Computed values

At the HSEsol level, a Sc_{Si}-Be_{Si} pair in 4H-CSi (in its lowest form at each charge) (remark: not checked against measurements) shows a relaxation volume in charge state 0 of 6.2 Å³, a slope of the defect formation energy versus biaxial strain in the (001) plane (tensile positive) for charge state 0 of -143 meV/%, a lowest slope of formation energy vs. tensile strain among defect orientations, uniaxial stress along [100], charge 0 of -134 meV/% and a maximum ∂E_form/∂ε over orientations, uniaxial tension along [100] with lateral relaxation, charge state 0 of 85 meV/%.

According to DD-r2SCAN, a Si_{Al}-Cl_{O} pair in alpha-Al2O3 (space group R-3c, no. 167) (in its lowest form at each charge) (remark: the pair may not be bound; not checked against measurements) has a relaxation volume of the defect with charge +2, electron chemical potential at the VBM of 10.1 Å³, a relaxation volume (charge state +2, electron reservoir at the CBM) of 26.2 Å³, a change in formation energy per unit tensile biaxial strain in the (001) plane for charge state +2 with the Fermi level at the valence band maximum of -94 meV/%, a rate of change of the formation energy with uniaxial-stress tensile strain along [100], q = +2, Fermi energy at the valence band edge, lowest value over orientations of -43 meV/% and a formation energy change per unit tensile strain under [100] uniaxial stress, highest value over orientations, q = +2, EF at the valence band maximum of -19 meV/%.